With SevenNet-0 (machine-learned potential), we obtain for BaSnRu2O6 (Imm2) a G_VRH of 37.72 GPa and an E_Hill of 101.7 GPa.